Q: What does HSEsol give for ZrTi3Te12 (space group Cm)?
A: The calculated band gap is 0.00 eV.

Q: What does SG4 give for the Al₅PdRh₄ (110) surface (space group #123) (8.3 Å thin film)?
A: The density of states within about 0.2 eV of the Fermi level is 0.486 states/eV per atom.

Task: estimate the vdW-DF3-opt2 result for the Au₃Co₂Ti₃ (101̄0) surface (space group #189) (11.8 Å thin film).
Answer: calculated band gap 0.00 eV

Task: estimate the HSE06 result for AlFe₂ (space group #139).
Answer: calculated band gap 0.00 eV

Q: What does r2SCAN give for Li2BaSiSTe2Se (space group Cm)?
A: The formation energy is -1.26 eV/atom.

Q: What does BEEF-vdW give for a Sb substitutional on Te in Cu₂NaKTe₂ (space group #164) (on 1 of 8 sublattice sites) (remark: doubtful)?
A: The net spin moment of the cell is 0.367 μB and the largest spin moment on one atom is 0.037 μB.

Q: What does vdW-DF-C09 give for CuSr₂SO₂ (space group #71)?
A: The density of states within about 0.4 eV of the Fermi level is 0.157 states/eV per atom.

Q: What does HSE06 give for the (010) surface of Ca2PF (space group Pmmn) (4.2 Å film)?
A: The calculated smallest direct gap is 0.985 eV.

Q: What does HSE06 give for the lanthanum scandate (112̄0) surface (space group #187) (14.8 Å thin film)?
A: The electron affinity is 3.80 eV.

Task: estimate the PBEsol result for Co₄TiGe₆ (space group #121).
Answer: lowest optical phonon at the zone centre (negative if imaginary) 86.40 cm⁻¹

Task: estimate the HSE06 result for the (110) surface of Sc5Pd4Zn (space group P4/mmm) (9.2 Å film) (remark: doubtful: it includes the strain energy of another functional's geometry).
Answer: surface energy 1.24 J/m2

Task: estimate the MACE-MPA-0 (machine-learned potential) result for a neutral H interstitial in PdTe4 (space group P-1) (30-atom cell, Pd-rich) (remark: doubtful: it includes the strain energy of another functional's geometry).
Answer: formation energy 0.36 eV

Task: estimate the PET-OMat-S (machine-learned potential) result for a neutral Te vacancy (site 2 of 4) in CsTe4 (space group P21/c) (40-atom cell, Cs-rich).
Answer: formation energy 0.04 eV

Task: estimate the HSE06 result for Cu₅Pt₄Co (space group #2) (remark: doubtful: it includes the strain energy of another functional's geometry).
Answer: formation energy -0.24 eV/atom

Task: estimate the r2SCAN result for the (010) surface of Sr2ZnNAs (space group P21/m) (4.0 Å film).
Answer: ionization energy 3.10 eV

Task: estimate the r2SCAN result for Cs2Ca2H2ClF3 (space group Fmmm).
Answer: formation energy -2.44 eV/atom